Simulation summary

Compound & Symmetry & System & Method & Remark & Result \\
\hline
Ga4AlP5 & R3m, No. 160 & - & DFT-r2SCAN & - & volume 20.3 Å³/atom \\
Sc2MoN2O2 & P-6m2 & at 2.5 GPa & PBE+U & doubtful & spin polarisation near the Fermi level -5.68 % \\
Ga3SbN4 & P-43m & - & RPBE & doubtful: it includes the strain energy of another functional's geometry & formation energy 0.23 eV/atom \\
Al4P3As & Pm, No. 6 & biaxially strained by -1.5% in the (100) plane & HSE06@PBE & - & calculated smallest direct gap 2.110 eV \\